According to LAK on r2SCAN geometries, a Zn atom (bonded to 4 O; 2.03 Å from the defect) at an O vacancy (charge +2; the missing O was bonded to 1 In, 1 Ga and 1 Zn; nearest metals Zn at 2.0 Å, In at 2.3 Å, Ga at 2.5 Å, Zn at 3.1 Å and In at 3.3 Å) in amorphous InGaZnO4 (cooled at 270 K/ps) (remark: such values missed their lab check; a learned potential made the glass) has a ⁶⁷Zn C_Q of 47.2 MHz. According to HSE06 on r2SCAN geometries, a Zn atom (with a share of the trapped electrons; neighbours O at 2.01, 2.01 and 2.12 Å; nearest metal Zn at 2.44 Å; 4.29 Å from the defect) at interstitial H (charge -1; as a hydroxyl; nearest metals Zn at 2.2 Å, Zn at 2.4 Å, Zn at 2.4 Å, In at 2.6 Å and Zn at 2.7 Å) in a-InZnO (In:Zn = 1:3) (remark: such values missed their lab check; a learned potential made the glass; it may ionize in a larger cell; metals trap two of the electrons, and in HSE06 such forms are almost never as stable as charge +1; includes a lasting rearrangement of the glass) has a ⁶⁷Zn C_Q of -20.0 MHz and an EFG asymmetry parameter η of 0.19. According to HSE06 on r2SCAN geometries, a Zn atom (bonded to 4 O at 1.93 to 2.06 Å) in a-InZnO (In:Zn = 1:5) (defect-free, quenched sample 1) (remark: such values missed their lab check; a learned potential made the glass) has a ⁶⁷Zn C_Q of 8.5 MHz. According to DFT (r2SCAN), a Zn atom (with a share of the trapped electrons; neighbours O at 1.95, 1.98 and 2.37 Å; nearest metal Zn at 2.41 Å; 2.38 Å from the defect) at interstitial H (charge -1; as a hydroxyl; nearest metals Zn at 2.4 Å, Zn at 2.4 Å, Zn at 2.6 Å, Zn at 2.6 Å and Zn at 2.7 Å) in a-GaZnO (Ga:Zn = 1:5) (remark: such values missed their lab check; a learned potential made the glass; metals trap two of the electrons, and in HSE06 such forms are almost never as stable as charge +1; includes a lasting rearrangement of the glass) has a ⁶⁷Zn C_Q of 34.1 MHz and an EFG asymmetry parameter η of 0.61. At the LAK on r2SCAN geometries level, a Zn atom (bonded to 4 O; 2.43 Å from the defect) at interstitial H (charge -1; as a hydroxyl; nearest metals Zn at 2.4 Å, Zn at 2.5 Å, In at 2.7 Å, Zn at 2.8 Å and Zn at 3.3 Å) in amorphous In-Ga-Zn oxide (In:Ga:Zn = 1:1:2) (remark: such values missed their lab check; a learned potential made the glass; metals trap two of the electrons, and in HSE06 such forms are almost never as stable as charge +1; includes a lasting rearrangement of the glass) shows a ⁶⁷Zn C_Q of 18.4 MHz. At the HSE06 on r2SCAN geometries level, a Zn atom (bonded to 4 O; 3.02 Å from the defect) at interstitial H (charge -1; as H on metal; nearest metals Ga at 1.5 Å, Ga at 2.3 Å, Zn at 2.5 Å, Zn at 3.0 Å and Ga at 3.1 Å) in amorphous oxide with a metal composition of In:Ga:Zn = 1:1:4 (remark: such values missed their lab check; a learned potential made the glass; usually not the lowest form at this charge) shows a ⁶⁷Zn C_Q of 24.4 MHz.